amorphous oxide of In and Zn in the atomic ratio 5:1, Zn atom (neighbours O at 1.87, 1.92, 1.96 and 2.21 Å; nearest metal Zn at 2.60 Å; 2.49 Å from the defect) at an O vacancy (charge +2; the missing O was bonded to 1 In and 2 Zn; nearest metals In at 2.2 Å, Zn at 2.3 Å, Zn at 2.5 Å, In at 3.2 Å and In at 3.7 Å) | r2SCAN ΔSCF (remark: not checked against measurements; a learned potential made the glass; without the cell's charged background, about 0.2 eV higher per unit of positive charge) | Zn 2p binding energy relative to the average for zinc in the defect-free film: 0.44 eV
a-HfO2 on a-In3GaZn2O8, Zn atom (bonded to 3 O at 1.82 to 1.93 Å; 3.4 Å from the defect's centre; 1.6 Å into the amorphous In3GaZn2O8 from the interface) at an O vacancy with 2 Al in place of 2 Hf beside it (charge 0; 1.1 Å into the amorphous HfO2 from the interface) in a stack | HSE06 ΔSCF (remark: atoms' shifts narrowly missed their lab check; one small model of the interface; includes a wider rearrangement of the stack; atoms move off their sites) | XPS binding-energy shift of Zn 2p from the same atom's defect-free value: 1.04 eV
bixbyite In2O3 in Ia-3, Mg on In's site next to Zn on In's site, charge 0, on the In site with 6 O at 2.13 to 2.23 Å, atom: Zn with 5 O at 1.99 to 2.20 Å, part of the defect | PBEsol ΔSCF on r2SCAN geometries (remark: such values missed their lab check, which had only other elements) | Zn 2p core-level binding energy shift relative to substitutional Zn on the In site in charge state -1: 0.42 eV
amorphous oxide of Ga and Zn in the atomic ratio 1:5, Zn atom (neighbours O at 1.86, 1.93, 1.97 and 2.11 Å; nearest metal Zn at 2.58 Å; 2.84 Å from the defect) at interstitial H (charge +1; as a hydroxyl; nearest metals Zn at 2.4 Å, Ga at 2.5 Å, Zn at 2.6 Å, Zn at 2.6 Å and Zn at 2.8 Å) | LAK ΔSCF on r2SCAN geometries (remark: not checked against measurements; a learned potential made the glass; includes a lasting rearrangement of the glass; without the cell's charged background, about 0.2 eV higher per unit of positive charge) | Zn 2p binding energy relative to the average for zinc in the defect-free film: -0.07 eV
zinc-blende ZnS, S_Zn center, charge +2, atom: Zn with 3 S at 2.25 to 2.26 Å, 2.9 Å from the defect | r2SCAN ΔSCF (remark: such values missed their lab check, which had only other elements) | Zn 2p binding energy shift with respect to the pristine bulk: 1.33 eV | Zn 2p initial-state CLS vs. defect-free bulk: 1.31 eV | final-state term of the Zn 2p CLS (referenced to the defect-free bulk): 0.02 eV
amorphous 5:1:3 indium-gallium-zinc oxide, Zn atom (neighbours O at 1.90, 2.00 and 2.05 Å; H at 1.62 Å; nearest metal In at 2.75 Å; 1.62 Å from the defect) at an O vacancy holding one H (charge -1; as H on metal; the missing O was bonded to 3 In and 1 Zn; nearest metals In at 2.0 Å, In at 2.0 Å, Zn at 2.3 Å, In at 2.5 Å and In at 3.7 Å) | HSE06 ΔSCF on r2SCAN geometries (remark: not checked against measurements; a learned potential made the glass; it may ionize in a larger cell; metals trap two of the electrons, and in HSE06 such forms are almost never as stable as charge +1; without the cell's charged background, about 0.2 eV higher per unit of positive charge) | Zn 2p binding energy relative to the average for zinc in the defect-free film: -0.57 eV
amorphous oxide of Ga and Zn in the atomic ratio 1:1, Zn atom (neighbours O at 1.89, 1.92, 2.06 and 2.48 Å; nearest metal Ga at 2.90 Å; 3.07 Å from the defect) at an O vacancy (charge +2; the missing O was bonded to 1 Ga and 3 Zn; nearest metals Ga at 2.2 Å, Zn at 2.7 Å, Zn at 2.8 Å, Zn at 2.8 Å and Zn at 3.1 Å) | r2SCAN ΔSCF (remark: not checked against measurements; a learned potential made the glass; includes a lasting rearrangement of the glass; without the cell's charged background, about 0.2 eV higher per unit of positive charge) | Zn 2p binding energy relative to the average for zinc in the defect-free film: 0.65 eV
amorphous 2:1:3 indium-gallium-zinc oxide, Zn atom (with a share of the trapped electrons; neighbours O at 1.93, 2.00 and 2.01 Å; nearest metal In at 2.52 Å; 1.86 Å from the defect) at an O vacancy (charge 0; the missing O was bonded to 3 In and 1 Zn; nearest metals In at 1.7 Å, Zn at 1.9 Å, In at 2.5 Å, In at 2.6 Å and In at 3.2 Å) | LAK ΔSCF on r2SCAN geometries (remark: not checked against measurements; a learned potential made the glass; includes a lasting rearrangement of the glass) | Zn 2p binding energy relative to the average for zinc in the defect-free film: -0.08 eV
amorphous oxide of Ga and Zn in the atomic ratio 1:2, Zn atom (neighbours O at 1.83, 1.88 and 1.94 Å; nearest metal Zn at 2.87 Å), quenched structure 4, no defects | r2SCAN ΔSCF (remark: not checked against measurements; a learned potential made the glass) | Zn 2p binding energy relative to the average for zinc in the defect-free film: 0.34 eV
a-SiO2 on a-InGaZnO4, Zn atom (bonded to 4 O at 1.92 to 2.21 Å; 2.6 Å from the defect's centre; 6.2 Å into the amorphous InGaZnO4 from the interface) at an O vacancy with added F (charge +1; 6.4 Å into the amorphous InGaZnO4 from the interface) in a stack | PBEsol ΔSCF on HSE06 geometries (remark: atoms' shifts narrowly missed their lab check; one small model of the interface) | XPS binding-energy shift of Zn 2p from the same atom's defect-free value: 0.59 eV | ΔEB^initial(Zn 2p) vs. the same atom without the defect: 0.58 eV | Zn 2p chemical shift due to final-state effects, relative to the same atom in the defect-free system: 0.01 eV
amorphous 1:3:6 indium-gallium-zinc oxide, Zn atom (neighbours O at 1.83, 1.89 and 1.99 Å; nearest metal Zn at 2.82 Å; 2.47 Å from the defect) at an O vacancy (charge +2; the missing O was bonded to 1 Ga and 3 Zn; nearest metals Zn at 2.0 Å, Zn at 2.5 Å, Zn at 2.8 Å, Zn at 2.8 Å and Ga at 3.0 Å) | r2SCAN ΔSCF (remark: not checked against measurements; a learned potential made the glass; includes a lasting rearrangement of the glass; without the cell's charged background, about 0.2 eV higher per unit of positive charge) | Zn 2p binding energy relative to the average for zinc in the defect-free film: 1.07 eV
amorphous 1:1:2 indium-gallium-zinc oxide, Zn atom (with a share of the trapped electrons; neighbours O at 1.95, 2.02 and 2.10 Å; nearest metal In at 2.69 Å; 1.61 Å from the defect) at an O vacancy (charge 0; the missing O was bonded to 2 In and 2 Zn; nearest metals Zn at 1.6 Å, In at 1.9 Å, In at 2.4 Å, Zn at 2.6 Å and Ga at 3.3 Å) | LAK ΔSCF on r2SCAN geometries (remark: not checked against measurements; a learned potential made the glass) | Zn 2p binding energy relative to the average for zinc in the defect-free film: -0.01 eV